At the r²SCAN molecular dynamics level, one impact of a neutral 35 eV Ar atom on Si(100)-(2×1) surface with all dimers doubly occupied by Br (one per dimer atom) (incident along the normal, aimed at a point 0.1 Å from the highest Si atom, on a line that passes 0.77 Å from Br 2.1 Å above the top and 0.10 Å from Si at the top, slab at 0 K, at the moment of the greatest force on the projectile) (remark: one trajectory, not a mean) shows a force F exerted on the projectile of 52.5 eV/Å, an internuclear distance between the projectile and the closest Br atom of 1.55 angstrom, a projectile depth below the topmost host atom (negative if above) of -3.19 angstrom and a projectile kinetic energy of 10.49 eV.

At the r²SCAN molecular dynamics level, one impact of a neutral 15 eV He atom on bare (100) face of W (incident along the normal, on a line that passes 1.08 Å from W at the top and 1.44 Å from W 1.5 Å below the top, slab at 0 K, at the moment of the greatest force on the projectile) (remark: one trajectory, not a mean) shows a force F exerted on the projectile of 35.1 eV/Å, an internuclear distance between the projectile and the closest W atom of 1.20 angstrom, a projectile depth below the topmost host atom (negative if above) of -0.15 angstrom and a projectile kinetic energy of 1.78 eV.

At the r²SCAN molecular dynamics level, one impact of a neutral 4 eV Xe atom on bare (111) face of Pt (target at 0 K, bombarded at 45° to the normal, line of incidence 1.09 and 1.00 Å from two Pt atoms in the top surface plane, when the incident particle experiences the largest force) (remark: one trajectory, not a mean) shows a force F exerted on the projectile of 7.5 eV/Å, an internuclear distance between the projectile and the closest Pt atom of 2.27 angstrom, a projectile depth below the topmost host atom (negative if above) of -2.06 angstrom and a projectile kinetic energy of 1.79 eV.